## La3CdAlS7 (P63), neutral S interstitial, 24-atom cell, from the pure elements
HSE06 hybrid DFT results
formation energy: 1.41 eV

## gold copper indium sulfide (AuCu₂InS₄) (I4̄2m), neutral V_Au, 32-atom simulation cell, with respect to the elemental phases
rev-vdW-DF2 results
remark: doubtful: it includes the strain energy of another functional's geometry
formation energy: 0.73 eV

## SrMg5Y4 (P4/mmm), neutral Mg vacancy (site 3 of 3), 40-atom cell, from the pure elements
r2SCAN+rVV10 results
formation energy: 1.83 eV

## potassium barium thallium iodide (KBa₂TlI₆) (R3), neutral V_Ba (site 2 of 2), 30-atom simulation cell, with respect to the elemental phases
r2SCAN+D3(BJ) results
remark: doubtful: it includes the strain energy of another functional's geometry
formation energy: 7.09 eV

## zirconium chromium aluminum carbide (ZrCrAlC) (P6̄m2), neutral V_Al (18-fold site), 32-atom simulation cell, with respect to the elemental phases
SevenNet-0 (machine-learned potential) results
formation energy: 2.74 eV

## HfAu₂ intermetallic (I4/mmm), neutral Au_Hf, Hf-rich limit, 27-atom supercell
r2SCAN meta-GGA results
formation energy: 2.24 eV

## K₂TlSbCl₆ (R3), neutral V_K (site 2 of 2), 30-atom simulation cell, with respect to the elemental phases
DFT-LDA results
remark: doubtful: it includes the strain energy of another functional's geometry
formation energy: 4.28 eV

## Heusler TiCu₂In, neutral Ti_Cu, 32-atom simulation cell, with respect to the elemental phases
r2SCAN meta-GGA results
formation energy: 0.77 eV